{"compound": "Al", "space_group": "Fm-3m", "system": "jump of one solute Rh atom into a neighboring Al vacancy, 2.83 Å jump with fractional vector 0, 0.5, 0.5", "method": "DFT-r2SCAN", "remark": "not checked against measurements", "energy barrier [eV]": 1.44}